| compound | case | functional | remark | interatomic distance between bonded P and H atoms [Å] | P(adsorbate)-Al(surface) bond distance [Å] | Δz above the uppermost heavy atom of the adsorbate-free surface [Å] |
|---|---|---|---|---|---|---|
| am-Al2O3 with a surface OH concentration of 7.2 per nm² | P atom (bonded to 3 H, and to Al of the surface) of intact adsorbed PH3, coverage 0.90 per nm² | r2SCAN+rVV10 | one small patch, and a learned potential made the glass; the surface is metastable, as it has a lower form | 1.41 | 2.64 | 0.4 |